Computed values

We ran r2SCAN meta-GGA on RuAl (CsCl prototype), Σ3 (112)[1-10] symmetric tilt grain boundary, Ag on Ru site (solute at the most compressed Ru site of the GB, 1 atom per 0.87 nm²) (remark: not checked against measurements; the host has moments that may be an artifact) and found that its energy change on moving the solute from a substitutional site in bulk RuAl to the segregation site is 0.35 eV.